1. Ge2NiPdY (I-4m2): DFT-r2SCAN principal component of the electric field gradient at the yttrium site -0.79 ×10²¹ V/m², η_Q(Y) 0.00, principal component of the electric field gradient at the nickel site 0.57 ×10²¹ V/m², η_Q(Ni) 0.00, absolute value of eQV_zz/h at the nickel nucleus 2.22 MHz, highest NQR transition frequency for Ni 1.11 MHz
2. Ag3F6Mn (P2_1/c): r²SCAN+U principal component of the electric field gradient at the manganese site -5.99 ×10²¹ V/m², η_Q(Mn) 0.18, absolute value of eQV_zz/h at the manganese nucleus 47.8 MHz, highest NQR transition frequency for Mn 14.3 MHz
3. FeLaO4 (I4_1/amd): r²SCAN+U principal component of the electric field gradient at the oxygen site 9.18 ×10²¹ V/m², η_Q(O) 0.36, absolute value of eQV_zz/h at the oxygen nucleus 5.68 MHz, highest NQR transition frequency for O 1.66 MHz
4. AgOZr3 (Pm-3m): DFT-r2SCAN principal component of the electric field gradient at the zirconium site -1.52 ×10²¹ V/m², η_Q(Zr) 0.00, absolute value of eQV_zz/h at the zirconium nucleus 6.47 MHz, highest NQR transition frequency for Zr 1.94 MHz, principal component of the electric field gradient at the silver site 0.00 ×10²¹ V/m², principal component of the electric field gradient at the oxygen site 0.00 ×10²¹ V/m²